BaHfInSi2 (Cmmm) was studied in PBE, where its ΔE_f equals -0.24 eV atom⁻¹.
Within LDA, a 2D sheet of ordered Sn0.5Ge0.5O (remark: doubtful: it includes the strain energy of another functional's geometry) is found to have a ΔE_f of -1.31 eV atom⁻¹.
When NiSi (Pnma) is measured, the formation enthalpy is -83.9 kJ/mol (298 K). NiSi (P63/mmc) (initially wurtzite) was studied in vdW-DF2, where its ΔE_f equals 0.05 eV atom⁻¹.
Within PBE, Cs2GeCl3I3 (R3m) is found to have a ΔE_f of -1.36 eV atom⁻¹.
Measurements on CdTe (F-43m) find a formation enthalpy of -24.3 kcal/mol, or -0.5269 eV/atom (298 K). rock-salt CdTe (Fm-3m) was studied in RPBE, where its ΔE_f equals -0.29 eV atom⁻¹.
Hg3SeTe2 (C222) was studied in PBEsol, where its ΔE_f equals -0.16 eV atom⁻¹.
Experiment gives ZnSiO3 (phase not stated) a formation enthalpy of -294.6 kcal/mol, or -2.555 eV/atom (298 K). ZnSiO3 (Ibam) was studied in PBE, where its ΔE_f equals -2.25 eV atom⁻¹.
Within MACE-MPA-0 (machine-learned potential), TaVCo4 (F-43m) is found to have a ΔE_f of -0.12 eV atom⁻¹.